DFT results

Crystal; Symmetry; Case; Functional; DOS within ~0.4 eV of EF [states/eV per atom]
PdGa2Al2Ge; R3m; neutral Ga(Al) (10-fold site), 24-atom supercell; DFT-PBEsol; 0.325
B2 YCu; -; Ga(Cu), sublattice concentration 1/16; DFT-PBEsol; 0.708
RuCuAl4; P4/mmm; neutral V(Ru), 24-atom supercell; DFT-PBE; 0.422
Pt2AuAg; P2/m; Ga(Au), Ga doping level: 25%; DFT-PBEsol; 0.485